First-principles data

InGeTe3 (space group P-31m) by rVV10 => elastic stiffness constant C$_{44}$ 8.18 GPa, Poisson's ratio (Voigt–Reuss–Hill average) 0.290
MgZnCdHgTe4 (space group I-4) by MACE-MPA-0+D3(BJ) (machine-learned potential) => elastic stiffness constant C$_{44}$ 20.07 GPa, frequency of the highest optical mode at Γ in the computed cell 249.2 1/cm, MgCd$_2$HgTe$_4$–MgZn$_2$HgTe$_4$ mixing energy (I$\bar{4}$ endmembers as reference) 1.217 meV per atom, Poisson's ratio (Voigt–Reuss–Hill average) 0.357, aggregate compressional wave velocity V$_P$ 3.246 km/s, shear sound speed (polycrystalline) 1.530 km/s
Co$_3$Pd$_5$Ni$_2$ (space group P3m1) by MACE-MPA-0 (machine-learned potential) => elastic stiffness constant C$_{44}$ 52.26 GPa, Poisson's ratio (Voigt–Reuss–Hill average) 0.329
Fe5Pt4Pd (space group P4/mmm) by EAM (force field) => elastic stiffness constant C$_{44}$ 88.02 GPa, Poisson's ratio (Voigt–Reuss–Hill average) 0.370, aggregate compressional wave velocity V$_P$ 4.332 km/s, shear sound speed (polycrystalline) 1.966 km/s, Debye temperature from elastic constants 281.2 K
CaMg$_2$CdTe$_4$ (space group I4/mmm) by LDA => elastic stiffness constant C$_{44}$ 25.20 GPa, frequency of the highest optical mode at Γ in the computed cell 216.3 1/cm, Poisson's ratio (Voigt–Reuss–Hill average) 0.267, aggregate compressional wave velocity V$_P$ 4.158 km/s, shear sound speed (polycrystalline) 2.346 km/s, Debye temperature from elastic constants 259.2 K
GaAl$_3$P$_3$Bi (space group R3m) by HISS => elastic stiffness constant C$_{44}$ 42.98 GPa, Poisson's ratio (Voigt–Reuss–Hill average) 0.253, aggregate compressional wave velocity V$_P$ 5.895 km/s, shear sound speed (polycrystalline) 3.392 km/s, Debye temperature from elastic constants 396.5 K
Co$_8$NiAg (space group P3m1) by EAM (force field) => elastic stiffness constant C$_{44}$ 52.74 GPa, Poisson's ratio (Voigt–Reuss–Hill average) 0.345
Fe5Pt (space group R-3m) by PBEsol (remark: not the ground state) => elastic stiffness constant C$_{44}$ 28.09 GPa, maximum spin magnetic moment on a single atom 2.882 μ_B